HfO₂(001) (monoclinic, aminated, 3.8 bridging NH₂ + 3.8 bridging OH per nm²), surface Hf atom (bonded to 5 O, and to O of the adsorbate; 1.4 Å below the adsorbate-free surface's top heavy atom) beside reacted CoCp(CO)2 (turned into C7H7CoNO2 (with NH2 from the slab, on Hf)), coverage 0.95 per nm² / PBEsol ΔSCF on r²SCAN+rVV10 geometries (remark: its lab check passed, but had no case like this; the surface is metastable, as it has a lower form; its calibration, in a metal, may not carry over; other products may be lower; less sure, as electrons probably drifted into a level that the hole pulls down; less sure for a transition metal in a compound) / EB(Hf 4f7/2) (adsorbate-free surface E_vac = 0, calibrated to one experimental line) 20.41 eV